First-principles data

* Cu4NaP3 (R-3m, #166): DFT-LDA heat of formation -0.03 eV/atom
* GeC2N2S2 (P-1, #2): optB88-vdW (remark: doubtful) direction-averaged hole mass mh (harmonic mean) 1.138 m0